First-principles data

* S at the Σ9 (221)[1-10] symmetric tilt grain boundary in fcc Cu, substituting on the most compressed Cu site, one solute atom per 0.77 nm²: r²SCAN (remark: this method missed its lab check) E_seg relative to a substitutional site in bulk Cu (negative if bound) 0.08 eV